rev-vdW-DF2//r²SCAN+rVV10 gives octafluorocyclobutane adsorbed on bare GaN(10-10) (associative (non-dissociative) adsorption at 1.01 nm⁻²) (remark: not checked against measurements) an adsorption energy, negative when adsorption is favourable of -0.38 eV.
PW6B95-D3(BJ)//ωB97X-D3(BJ) predicts that the gas-phase formation of CH3Si(CH3)2PH2 and H2 from SiH(CH3)3 and PH3 by protonolysis has an enthalpy of reaction at 298 K of -11.3 kJ/mol.
r²SCAN with HSE06 band edges predicts that bromine on the oxygen site in α-beryllium oxide (remark: this method missed its lab check) has an upper limit of the stable charge-state range of 1 e and a lowest stable charge state q of -1 e.
rev-vdW-DF2 with HSE06 band edges predicts that silver on the lithium site in ferroelectric lithium tantalate (space group #161) (chemical potentials referenced to the elemental phases) (remark: not checked against measurements) has a formation energy with the Fermi level at midgap of 4.35 eV and an energetically most favorable charge state, Fermi level halfway between VBM and CBM of 0.00 e.
LC-ωPBE-D3(BJ)/SMD//B3LYP-D4 predicts that the acetic acid attack in water that cleaves the Si–O bond of a SiF3-OSiH3 cluster used to model SiO2 (3 extra explicit H2O, [etchant] = 1 M, associative pathway) (remark: this method missed its lab check; the change with temperature is unreliable) has a log10 of the per-bond transition state theory rate in s⁻¹ at 80 °C in 1 M etchant of 3.3.
r²SCAN ΔSCF on HSE06 geometries gives an O atom (bonded to 3 In at 2.07 to 2.15 Å; 2.4 Å from the defect's centre; 2.6 Å into the amorphous InGaZn4O7 from the interface) at an O vacancy (charge 0; 1.4 Å into the amorphous InGaZn4O7 from the interface) in a stack of amorphous Al2O3 film on amorphous InGaZn4O7 (remark: atoms' shifts narrowly missed their lab check; one small model of the interface) a ΔE_B(O 1s) referenced to the average line position inside the a-InGaZn4O7 layer without the defect of -0.42 eV.
r²SCAN gives an O atom (bonded to 4 In; 3.28 Å from the defect) at an O vacancy holding one H (charge +1; as H on metal; the missing O was bonded to 4 In; nearest metals In at 2.1 Å, In at 2.3 Å, In at 2.5 Å, In at 2.6 Å and Ga at 3.3 Å) in In-Ga-Zn oxide (amorphous, 4:1:1 metal atomic ratio) (remark: such values missed their lab check; a learned potential made the glass) a NQCC C_Q for ¹⁷O of 3.00 MHz and an electric field gradient asymmetry parameter of 0.66.
HSE06 on r²SCAN geometries gives an O atom (bonded to 2 Ga and 1 Zn; 3.04 Å from the defect) at an O vacancy with one H 2.9 Å away (charge -1; as H on metal; the missing O was bonded to 3 Ga; the metals nearest to the vacant site are Ga at 1.6 Å, Ga at 1.6 Å, Ga at 2.1 Å, Ga at 3.4 Å and Ga at 3.4 Å) in Ga-Zn-O in the amorphous phase (Ga:Zn at. ratio 5:1) (remark: such values missed their lab check; a learned potential made the glass; metals trap two of the electrons) a NQCC C_Q for ¹⁷O of 4.51 MHz.